DFT (r2SCAN) predicts that the (100) facet of CaPtAlSi2 [I4mm] has a WF of 4.08 eV.